Calculated properties

Compound; Symmetry; Functional; Bulk modulus B [GPa]
Mg2Pd5P2; #123; DFT (PBEsol); 147